ScSI (space group Pmmn) by r2SCAN+D4 -> density 3.77 g/cm³, energy above competing phases -13 meV/atom
RaTa2N4 (space group Amm2) by r2SCAN meta-GGA -> density 8.39 g/cm³, cohesive energy 6.42 eV/atom
LiMg2Ag (space group Fm-3m) by r2SCAN meta-GGA -> density 3.70 g/cm³, energy above competing phases -21 meV/atom, cohesive energy 2.16 eV/atom, states at Fermi level 0.32 per eV per atom
ScAlGe (space group Cmcm) by r2SCAN meta-GGA -> density 4.48 g/cm³, energy above competing phases -23 meV/atom, cohesive energy 4.47 eV/atom, states at Fermi level 0.31 per eV per atom
In2TaIF6 (space group P-3) by r2SCAN+rVV10 -> density 4.83 g/cm³, cohesive energy 4.62 eV/atom
ScPb (space group I41/amd) by r2SCAN meta-GGA -> density 8.64 g/cm³, cohesive energy 3.95 eV/atom, states at Fermi level 0.311 per eV per atom
NaAs3F10 (space group P63) by r2SCAN meta-GGA -> density 3.36 g/cm³, energy above competing phases -1 meV/atom, cohesive energy 3.70 eV/atom
Rh4AgIn24Sn4 (space group P4/m) by r2SCAN meta-GGA -> density 7.86 g/cm³, energy above competing phases 10 meV/atom, cohesive energy 3.08 eV/atom, states at Fermi level 0.30 per eV per atom
rock-salt SnSb (space group Fm-3m) by vdW-DF-cx -> density 7.02 g/cm³, energy above competing phases 3 meV/atom, states at Fermi level 0.44 per eV per atom; vs observed: density = 6.94 g/cm³ (B1)
ReTe2 (space group P21/c) by r2SCAN+rVV10 -> density 10.63 g/cm³, energy above competing phases 136 meV/atom, cohesive energy 4.37 eV/atom; vs observed: ReTe2 (orthorhombic, Pbca): density = 9.712 g/cm³ (X-ray density)
CaHo3Ni4B16 (space group P4/nmm) by r2SCAN meta-GGA -> density 6.56 g/cm³, energy above competing phases -6 meV/atom, states at Fermi level 0.18 per eV per atom
CdZn (space group Pnma) by r2SCAN meta-GGA -> density 7.95 g/cm³, cohesive energy 1.19 eV/atom, states at Fermi level 0.216 per eV per atom